Calculated properties

Q: What does r2SCAN give for CdPbPAs (R3m, rhombohedral) (on the lattice of CdSnPAs)?
A: The mean distance to the nearest neighbour is 2.567 Å and the mean distance from the Pb site to its 4 nearest neighbours is 2.684 Å.

Task: estimate the r2SCAN result for In4P2AsSb (P3m1, trigonal) (-3% biaxial strain in the (0001) plane, other dimensions held).
Answer: mean distance to the nearest neighbour 2.574 Å, shortest distance from Sb to its first shell of neighbours 2.702 Å and longest distance from Sb to its first shell of neighbours 2.786 Å

Task: estimate the r2SCAN result for Cs3K2AuSb2 (R-3m) (+2.4% biaxial strain in the (0001) plane, other dimensions held).
Answer: mean distance to the nearest neighbour 3.343 Å, shortest distance from K to its first shell of neighbours 3.603 Å and longest distance from K to its first shell of neighbours 3.946 Å

Task: estimate the r2SCAN result for Ti2N (P-3m1, trigonal) (+3.6% shear strain between [11-20] and [1-100]).
Answer: mean distance to the nearest neighbour 2.059 Å, shortest distance from N to its first shell of neighbours 2.059 Å and longest distance from N to its first shell of neighbours 2.123 Å

Task: estimate the r2SCAN result for Rb4OBrI (I4mm, tetragonal) (on the lattice of K4OBrI).
Answer: mean distance to the nearest neighbour 2.848 Å and mean distance from the Rb site to its first shell of neighbours 2.620 Å

Q: What does r2SCAN give for YSeO (Cmce) (on the lattice of YSO)?
A: The mean distance to the nearest neighbour is 2.260 Å and the mean distance from the Se site to its first shell of neighbours is 2.341 Å.

Q: What does HSE06 give for Rb2AuI (P4/mmm, tetragonal) (on the lattice of Rb2AuBr)?
A: The mean distance to the nearest neighbour is 3.608 Å and the mean distance from the I site to its 8 nearest neighbours is 3.668 Å.

Q: What does r2SCAN give for ZnP2 (Pna21, orthorhombic) (on the lattice of HgP2)?
A: The mean distance to the nearest neighbour is 2.313 Å and the mean distance from the Zn site to its 4 nearest neighbours is 2.530 Å.

Q: What does r2SCAN give for TiMo4 (R-3m, rhombohedral) (on the lattice of CrMo4)?
A: The mean distance to the nearest neighbour is 2.654 Å and the mean distance from the Ti site to its 8 nearest neighbours is 2.699 Å.

Task: estimate the r2SCAN result for Mo3Pd (Pm-3n, cubic) (on the lattice of Nb3Pd).
Answer: mean distance to the nearest neighbour 2.664 Å and mean distance from the Mo site to its 14 nearest neighbours 3.007 Å

Task: estimate the HSE06+D3 result for GeCl3 (R-3, rhombohedral) (on the lattice of SiCl3).
Answer: mean distance to the nearest neighbour 2.121 Å and mean distance from the Ge site to its 3 nearest neighbours 2.121 Å

Task: estimate the r2SCAN result for RbSe (Immm, orthorhombic) (on the lattice of KSe).
Answer: mean distance to the nearest neighbour 2.855 Å and mean distance from the Rb site to its 11 nearest neighbours 3.700 Å

Q: What does PBEsol give for half-Heusler YNiSb (-3.6% biaxial strain in the (001) plane, other dimensions held)?
A: The mean distance to the nearest neighbour is 2.650 Å, the shortest distance from Y to its first shell of neighbours is 2.650 Å and the longest distance from Y to its first shell of neighbours is 2.650 Å.

Task: estimate the HSE06 result for K2Pt3Se4 (Fmmm, orthorhombic) (on the lattice of Rb2Pt3Se4).
Answer: mean distance to the nearest neighbour 2.757 Å and mean distance from the K site to its 15 nearest neighbours 3.819 Å

Q: What does r2SCAN give for AgAlTe2 (Pmn21, orthorhombic) (+1.6% biaxial strain in the (100) plane, other dimensions held)?
A: The mean distance to the nearest neighbour is 2.636 Å, the shortest distance from Al to its first shell of neighbours is 2.533 Å and the longest distance from Al to its first shell of neighbours is 2.760 Å.

Task: estimate the r2SCAN result for KAlSeTe (I212121, orthorhombic) (+3.6% uniaxial strain along [010], other dimensions held).
Answer: mean distance to the nearest neighbour 2.729 Å, shortest distance from Te to its first shell of neighbours 2.649 Å and longest distance from Te to its first shell of neighbours 2.649 Å

Q: What does r2SCAN give for La2PdPt (Amm2) (on the lattice of La2PdCu)?
A: The mean distance to the nearest neighbour is 3.049 Å and the mean distance from the Pt site to its 9 nearest neighbours is 3.098 Å.

Task: estimate the r2SCAN result for α-PbO2-type GeO2 (+4.5% shear strain between [010] and [100]).
Answer: mean distance to the nearest neighbour 1.854 Å, shortest distance from O to its first shell of neighbours 1.850 Å and longest distance from O to its first shell of neighbours 1.984 Å

Q: What does r2SCAN give for ZnGa6SnN8 (P-42m, tetragonal) (on the lattice of ZnAl6SnN8)?
A: The mean distance to the nearest neighbour is 1.901 Å and the mean distance from the Ga site to its 4 nearest neighbours is 1.916 Å.

Q: What does r2SCAN give for Ba4RhAsBrCl (P2/m, monoclinic) (+2% uniaxial strain along [010], other dimensions held)?
A: The mean distance to the nearest neighbour is 3.203 Å, the shortest distance from Rh to its first shell of neighbours is 3.055 Å and the longest distance from Rh to its first shell of neighbours is 3.155 Å.

Q: What does HSE06 give for wurtzite ZnS (+6.75% shear strain between [1-100] and [0001])?
A: The mean distance to the nearest neighbour is 2.340 Å, the shortest distance from S to its first shell of neighbours is 2.339 Å and the longest distance from S to its first shell of neighbours is 2.365 Å.

Q: What does r2SCAN give for La2Hf2O7 (Fd-3m) (on the lattice of Lu2Hf2O7)?
A: The mean distance to the nearest neighbour is 2.086 Å and the mean distance from the La site to its 8 nearest neighbours is 2.447 Å.

Q: What does r2SCAN give for Ag (Fm-3m, cubic) (+1.5% biaxial strain in the (110) plane, other dimensions held)?
A: The mean distance to the nearest neighbour is 2.902 Å, the shortest distance from Ag to its first shell of neighbours is 2.902 Å and the longest distance from Ag to its first shell of neighbours is 2.946 Å.

Q: What does PBEsol give for orthorhombic LaGaO3 (Pnma, orthorhombic) (+1.2% shear strain between [100] and [010])?
A: The mean distance to the nearest neighbour is 2.062 Å, the shortest distance from La to its first shell of neighbours is 2.393 Å and the longest distance from La to its first shell of neighbours is 2.804 Å.